Computed values

According to HSE06, neutral gallium on the phosphorus site (Ga_P) (site 1 of 3) in Ga4P3As [Cc] (32-atom simulation cell) has a calculated largest Eg near the Fermi energy of 0.545 eV and a calculated energy gap between occupied and unoccupied states of 0.000 eV. In experiments on GaP0.75As0.25 (alloy, F-43m), the band gap is 2.12 eV (300 K, indirect, single-crystal epitaxial film, optical measurement). According to vdW-DF2, a calcium-for-zinc substitution (Ca_Zn) in wurtzite zinc sulphide (1 out of 18) has a calculated largest Eg near the Fermi energy of 1.603 eV and a calculated energy gap between occupied and unoccupied states of 1.603 eV. Experiment gives undoped ZnS (2H, P63mc) a band gap of 3.91 eV (2 K, gap at Gamma). At the PBEsol level, a neutral phosphorus vacancy (V_P) (next to 3 Ag, 1 Cd and 3 La) in LaAgCdP2 [P3m1] (45-atom simulation cell) shows a calculated largest Eg near the Fermi energy of 0.733 eV and a calculated energy gap between occupied and unoccupied states of 0.000 eV. At the optPBE-vdW level, In7GaTe2Se6 [Pm] shows a calculated largest Eg near the Fermi energy of 0.207 eV and a calculated energy gap between occupied and unoccupied states of 0.207 eV.